{"compound": "rhombohedral lanthanum iron oxide", "space_group": "R-3c, No. 167", "system": "under uniaxial strain of -2% in the [11-20] direction", "method": "PBEsol", "remark": "doubtful", "energy relative to the unstrained structure [meV per atom]": 1.510, "uniaxial stress (tension positive) [GPa]": -2.289}